Simulation summary

Compound  Space group  Case  Functional  Remark  Result  measured
NaInTe$_{2}$  I-42d, tetragonal  -  r2SCAN meta-GGA  -  ΔH$_{f}$ -0.75 eV per atom  -
LaRh2Si2  I4/mmm  -  DFT (PBEsol)  -  electron-phonon resistivity at 300 K 27.4 μΩ·cm  -
NiPdAs  P-62m  -  r2SCAN meta-GGA  -  ΔH$_{f}$ -0.31 eV per atom  -
RbNbB$_{6}$O$_{12}$  R-3c, rhombohedral  gap: HSE06, wavelength: 196, thickness: 500  r2SCAN+rVV10 with independent particles and HSE06's gap  -  polarization anisotropy of the absorption onset 0.04 eV; α at λ = 196 nm 81.30 per μm; ε$_{∞}$ (IPA) 2.96; Abbe number (ν$_{d}$) 39.4  -
KNbB$_{2}$O$_{6}$  Cc, monoclinic  -  r2SCAN meta-GGA  -  ion-clamped dielectric constant 3.26  -
YTiNbO$_{6}$  P2$_{1}$/c, monoclinic  -  DFT-LDA  -  ρ$_{calc}$ 5.34 g cm⁻³  -
CdSiSe3  I-42d  -  r2SCAN meta-GGA  -  ρ$_{calc}$ 4.60 g cm⁻³; decomposition energy (negative if stable) 30 meV atom⁻¹; energy of cohesion 3.26 eV per atom  -
PdSi$_{5}$P$_{4}$  I-4, tetragonal  -  r2SCAN+rVV10  -  volume per atom 18.5 Å³ per atom  -
YOI  P4/nmm, tetragonal  -  r2SCAN+rVV10, averaged at 300 K  -  avg. m$_{h}$* 0.70 m_e  -
In3P2SI  Pmn21  -  r2SCAN+rVV10, averaged at 300 K  -  avg. m$_{h}$* 0.91 m_e  -
ThBi2Te  Cmcm  -  r2SCAN meta-GGA  -  solar absorptance of a flat surface 42 %; plasmonic figure of merit −ε′/ε″ at 633 nm 0.00; power reflection coefficient at 633 nm 57 %; reflectance difference between polarizations at 633 nm 15 points  -
KHf2N3  I4/mmm  -  HSE06 hybrid DFT  -  theoretical band-gap energy 2.54 eV  -
CaAl$_{2}$O$_{4}$  P6$_{3}$, hexagonal  -  r2SCAN with independent particles and G0W0's gap, where absorption reaches 1 per μm  0.54 eV above the gap  absorption onset (α = 1 μm⁻¹) 7.89 eV  -
MgBeSiO$_{4}$  I-4, tetragonal  -  r2SCAN meta-GGA  -  volume per atom 10.2 Å³ per atom  -
Na$_{3}$Ir$_{4}$Ge$_{4}$  I-43m, cubic  -  DFT (PBEsol)  -  ρ(300 K) for 8 nm × 8 nm wire 124.5 μΩ·cm  -
Cd(OH)2  P-3m1  -  r2SCAN meta-GGA  -  ΔH$_{f}$ -1.16 eV per atom  formation enthalpy = -135 kcal/mol (298 K)
Mg$_{2}$WTe$_{2}$Cl$_{4}$  P3m1, trigonal  -  r2SCAN+rVV10  -  theoretical Kane energy E$_{P}$ of the lowest direct interband transition 2.15 eV  -
TiTeSe  P2$_{1}$/m, monoclinic  -  r2SCAN meta-GGA  -  current spin polarisation (positive for majority spin) 0.0 %  -
O3-type KCrO$_{2}$  -  -  r2SCAN+U+rVV10  -  minimum splitting between the top two valence bands near the VBM 0.01 eV; smallest principal effective mass of holes 3.61 m_e; largest principal effective mass of holes 19.34 m_e; energy separation to the next band at the valence band maximum 0.15 eV  -
BaAg$_{2}$SiSe$_{4}$  I-42m, tetragonal  -  r2SCAN+rVV10  -  magnetic moment 0.00 μ_B/atom  -
Cs$_{2}$TeI$_{4}$  P4/mmm, tetragonal  -  r2SCAN+rVV10  -  theoretical band-gap energy 1.33 eV  -
AgLaC$_{2}$O$_{6}$  R3, rhombohedral  -  PET-MAD, quasi-harmonic to first order (on a structure that the potential relaxed and DFT didn't)  -  mean linear thermal expansivity at 300 K calculated with a machine-learned force field (MLFF) 24.9 ppm/K; mean Grüneisen constant at 300 K using a machine-learned force field 1.45; axial thermal expansivity along a at T = 300 K using a machine-learned force field 6.5 ppm/K; b-axis CTE at 300 K (ML potential) 6.5 ppm/K; thermal expansion coefficient along the c axis at 300 K from a machine-learned potential 61.9 ppm/K  -
BaGa  Cmcm, orthorhombic  -  r2SCAN meta-GGA  -  volume per atom 35.1 Å³ per atom  -
BaPd$_{2}$Cd$_{2}$  P4/mmm, tetragonal  -  r2SCAN meta-GGA  -  magnetic moment 0.00 μ_B/atom  -
OsRhAl2  I4/mmm  -  r2SCAN meta-GGA  -  electrical resistivity due to phonon scattering at 300 K in the direction of highest conductivity, calculated with r²SCAN 3.57 μΩ·cm  -
PmTmMg$_{2}$  Fm-3m, cubic  -  PBEsol, quasi-harmonic to first order  -  average linear thermal expansion coefficient from 300 to 1000 K calculated with PBEsol 15.8 ppm/K; PBEsol coefficient of linear thermal expansion (CLTE) at 300 K, averaged over the three axes 14.8 ppm/K; PBEsol Grüneisen parameter γ at 300 K 1.23; thermal pressure coefficient αK_T at 300 K (PBEsol) 1.89 MPa/K  -
Y$_{3}$GaC  Pm-3m, cubic  -  r2SCAN+rVV10  -  ΔH$_{f}$ -0.61 eV per atom  -
SrMg$_{3}$Hg  P4/nmm, tetragonal  -  r2SCAN meta-GGA  -  width of the photon-energy range with indefinite permittivity 0.25 eV; chroma C* 3; CIE L* 88; a* 2; b* -3; minimum principal-axis plasma energy ħω_p,min 1.66 eV  -
LiHgS  I4/mmm, tetragonal  -  r2SCAN meta-GGA  without LO-TO splitting  maximum zone-center phonon frequency (no LO-TO splitting) 392 cm⁻¹  -
CsCu$_{2}$I$_{3}$  Cmcm, orthorhombic  -  r2SCAN+rVV10  -  ρ$_{calc}$ 5.23 g cm⁻³; decomposition energy (negative if stable) 6 meV atom⁻¹; energy of cohesion 2.96 eV per atom  density = 5.01 g/cm³ (single crystal)
YVB$_{4}$  Cmmm, orthorhombic  -  r2SCAN, for the best-conducting or the mean polarisation  -  E$_{pl}$ of the lowest plasmon mode (best-conducting or average polarization) 19.83 eV  -
monoclinic La2SiIF  C2/m, no. 12  -  a learned potential, which relaxed it where DFT didn't  -  MLIP-relaxed volume 26.86 Å³ per atom; formation energy (MLIP relaxation, no DFT) -1.927 eV per atom; energy above hull after MLIP-only relaxation 147 meV atom⁻¹  -